DFT results

Within HSE06, monoclinic B1 Se3 Tl3 (space group No. 11) is found to have a calculated least direct gap of 1.80 eV.
Within PBE, hexagonal Ir3 La1 Si2 (space group No. 191) is found to have a shear modulus of 106 GPa and a Young's modulus of 270 GPa.
Sr2MnO2Cl2 (space group I4/mmm) was studied in r2SCAN, where its largest atomic moment equals 3.97 μB, its magnetisation equals 0.00 T and its lead of parallel spins over the best other order equals -84 meV per magnetic atom.
Co3BeAl2 (space group P-3m1) was studied in r2SCAN, where its net moment equals 0.00 μB/atom.